Simulation summary

According to BEEF-vdW on rescaled rev-vdW-DF2 geometries, phosphorus replacing one host atom in the outermost plane of the aluminum (111) surface (remark: the same calculation in rev-vdW-DF2 missed its lab check on pure metals) has a ΔE_sub (P from PH3(g) − 3/2 H2(g), Al to Al(s)) of -0.05 eV and an E_seg (vs. equivalent site 4.7 Å deep, negative when this site is preferred) of -0.42 eV. According to BEEF-vdW on rescaled rev-vdW-DF2 geometries, the Si-terminated NbSi2(10-12) surface with one Si atom at 0.4 Å depth replaced by Ag (remark: the same calculation in rev-vdW-DF2 missed its lab check on pure metals) has a substitution energy of Ag for Si relative to bulk Ag and bulk Si of 1.00 eV and an E_seg (vs. equivalent site 4.1 Å deep, negative when this site is preferred) of -1.64 eV. At the rev-vdW-DF2 level, Zr_Si in MoSi2(112) (tetragonal phase, Si termination, depth 4.4 Å) (remark: this method missed its lab check on pure metals) shows a substitution energy of Zr for Si relative to bulk Zr and bulk Si of 1.22 eV. At the rev-vdW-DF2 level, a single Ag_Rh defect on a site 2.2 Å under the stepped (211) surface of Rh (remark: this method missed its lab check on pure metals) shows a substitution energy of Ag for Rh relative to bulk Ag and bulk Rh of 0.96 eV and an E_seg (vs. equivalent site 4.5 Å deep, negative when this site is preferred) of -0.19 eV. According to BEEF-vdW on rescaled rev-vdW-DF2 geometries, one As atom filling a single Co vacancy 3.8 Å beneath the Si-terminated (111) facet of CoSi2 (remark: the same calculation in rev-vdW-DF2 missed its lab check on pure metals; the thin clean slab is slightly more stable with its upper planes slid) has an E_f(As_Co) vs. AsH3(g) − 3/2 H2(g) and FM solid Co of 1.63 eV. At the r2SCAN+rVV10 on rescaled rev-vdW-DF2 geometries level, Ga_Si in WSi2(112) (tetragonal phase, Si termination, depth 4.4 Å) (remark: the same calculation in rev-vdW-DF2 missed its lab check on pure metals) shows a ΔE_sub (Ga from GaH3(g) − 3/2 H2(g), Si to Si(s)) of -0.96 eV. According to RPBE on rescaled rev-vdW-DF2 geometries, substitutional C on the Ti site 1.0 Å below the Si-terminated C49-TiSi2(021) surface (axes a < c < b, C relaxes off the site) (remark: the same calculation in rev-vdW-DF2 missed its lab check on pure metals; the real surface would probably be partly covered by its own adatoms; metastable, as a structure with a displaced host atom lies lower) has a ΔE for host + CH4(g) → host with C in place of one Ti + 2 H2(g) + Ti(s) of 4.89 eV and an E_seg (vs. equivalent site 4.5 Å deep, negative when this site is preferred) of -0.90 eV. According to BEEF-vdW on rescaled rev-vdW-DF2 geometries, Br in place of one Si atom 1.5 Å below the Si-terminated IrSi(011) surface (axes b < a < c) (remark: the same calculation in rev-vdW-DF2 missed its lab check on pure metals; metastable, as the impurity lies over 1 eV lower away from the site) has a Br-for-Si substitutional energy with μ(Br) = E(HBr, gas) − ½E(H2, gas) and μ(Si) = E(solid Si) per atom of 4.11 eV. At the BEEF-vdW on rescaled rev-vdW-DF2 geometries level, a single Hf_Ir defect on a site 0.7 Å under the stepped (211) surface of Ir (remark: the same calculation in rev-vdW-DF2 missed its lab check on pure metals) shows a substitution energy of Hf for Ir relative to bulk Hf and bulk Ir of -2.88 eV and an E_seg (vs. equivalent site 4.6 Å deep, negative when this site is preferred) of -0.65 eV. At the r2SCAN+rVV10 on rescaled rev-vdW-DF2 geometries level, Sc substituting for one Si atom at a depth of 4.9 Å in Ni/Si-terminated NiSi(111) (cell edges b₀ < a₀ < c₀) (remark: the same calculation in rev-vdW-DF2 missed its lab check on pure metals) shows a substitution energy of Sc for Si relative to bulk Sc and bulk Si of 0.09 eV. At the DFT-r2SCAN level, W_Ta substitutional defect in amorphous Ta50C25N25 (mean value over the sites sampled) (remark: not checked against measurements; a learned potential made the glass) shows a substitution energy relative to bulk W and bulk Ta of 1.29 eV. At the RPBE on rescaled rev-vdW-DF2 geometries level, one Sn atom filling a single Ta vacancy 0.8 Å beneath the Si-terminated (10-12) facet of TaSi2 (tin relaxes away from the ideal site) (remark: the same calculation in rev-vdW-DF2 missed its lab check on pure metals) shows a formation energy of substitutional Sn on the Ta site (relative to bulk solid α-Sn and Ta) of 1.64 eV. According to r2SCAN+rVV10 on rescaled rev-vdW-DF2 geometries, Pt substituting for one Co atom at a depth of 4.1 Å in Al/Co-terminated CoAl(110) (remark: the same calculation in rev-vdW-DF2 missed its lab check on pure metals; the slab may have a lower magnetic state) has an E_f(Pt_Co) vs. solid Pt and FM bulk Co of -0.73 eV. According to BEEF-vdW on rescaled rev-vdW-DF2 geometries, Ir substituting for one Sc atom at a depth of 2.6 Å in Al/Sc-terminated Al3Sc(111) (remark: the same calculation in rev-vdW-DF2 missed its lab check on pure metals) has a substitution energy of Ir for Sc relative to bulk Ir and bulk Sc of 0.63 eV and an E_seg (vs. equivalent site 4.9 Å deep, negative when this site is preferred) of -0.67 eV. At the r2SCAN+rVV10 on rescaled rev-vdW-DF2 geometries level, P substituting for one Ti atom at a depth of 3.1 Å in Si/Ti-terminated TiSi(210) (axes b < c < a, P relaxes off the site) (remark: the same calculation in rev-vdW-DF2 missed its lab check on pure metals; metastable, as a structure with a displaced host atom lies lower) shows a ΔE_sub (P from PH3(g) − 3/2 H2(g), Ti to Ti(s)) of 3.04 eV and an E_seg (vs. equivalent site 5.1 Å deep, negative when this site is preferred) of -0.68 eV. According to BEEF-vdW on rescaled rev-vdW-DF2 geometries, one W atom filling a single Mo vacancy 1.5 Å beneath the Si-terminated (110) facet of Mo3Si (remark: the same calculation in rev-vdW-DF2 missed its lab check on pure metals) has a substitution energy of W for Mo relative to bulk W and bulk Mo of 0.33 eV and an E_seg (vs. equivalent site 4.1 Å deep, negative when this site is preferred) of -0.03 eV. At the DFT-r2SCAN level, Ir on Ti's site in amorphous Ti47N33O20 (mean over sites) (remark: not checked against measurements; a learned potential made the glass) shows a substitution energy relative to bulk Ir and bulk Ti of 3.83 eV. At the rev-vdW-DF2 level, Sb substituting for one Ir atom at a depth of 2.3 Å in Al/Ir-terminated IrAl(110) (remark: this method missed its lab check on pure metals) shows a ΔE_sub (Sb from SbH3(g) − 3/2 H2(g), Ir to Ir(s)) of 1.90 eV and an E_seg (vs. equivalent site 4.4 Å deep, negative when this site is preferred) of -1.33 eV. According to rev-vdW-DF2, substitutional Cu on the Ta site 0.6 Å below the N-terminated ε-TaN(10-11) surface (remark: this method missed its lab check on pure metals) has a substitution energy of Cu for Ta relative to bulk Cu and bulk Ta of 1.75 eV and an E_seg (vs. equivalent site 3.7 Å deep, negative when this site is preferred) of -2.75 eV. At the BEEF-vdW on rescaled rev-vdW-DF2 geometries level, the Hf_Si defect at a site 4.2 Å beneath the Ru/Si-terminated (110) surface of CsCl-structured RuSi (remark: the same calculation in rev-vdW-DF2 missed its lab check on pure metals) shows a substitution energy of Hf for Si relative to bulk Hf and bulk Si of -0.35 eV. According to BEEF-vdW on rescaled rev-vdW-DF2 geometries, one magnesium atom incorporated in delta-phase Ni2Si at the silicon lattice site 0.6 Å below the (100) surface terminated by nickel (cell edges b₀ < a₀ < c₀) (remark: the same calculation in rev-vdW-DF2 missed its lab check on pure metals; the clean slab may be magnetic) has a substitution energy of Mg for Si relative to bulk Mg and bulk Si of 1.26 eV. At the BEEF-vdW on rescaled rev-vdW-DF2 geometries level, N substituting for one Mo atom at a depth of 1.4 Å in Mo(100) (nitrogen relaxes away from the ideal site) (remark: the same calculation in rev-vdW-DF2 missed its lab check on pure metals; metastable, as a structure with a displaced host atom lies lower) shows a ΔE_sub (N from NH3(g) − 3/2 H2(g), Mo to Mo(s)) of 0.69 eV and an E_seg (vs. equivalent site 4.6 Å deep, negative when this site is preferred) of -1.96 eV. At the BEEF-vdW on rescaled rev-vdW-DF2 geometries level, the Al-terminated Al3Ti(110) surface with one Al atom at 5.4 Å depth replaced by Ti (remark: the same calculation in rev-vdW-DF2 missed its lab check on pure metals) shows a substitution energy of Ti for Al relative to bulk Ti and bulk Al of 0.79 eV. According to r2SCAN+rVV10 on rescaled rev-vdW-DF2 geometries, the Si-terminated ZrSi2(021) surface with one Si atom at 5.6 Å depth replaced by Al (axes c < a < b) (remark: the same calculation in rev-vdW-DF2 missed its lab check on pure metals) has a substitution energy of Al for Si relative to bulk Al and bulk Si of 0.54 eV.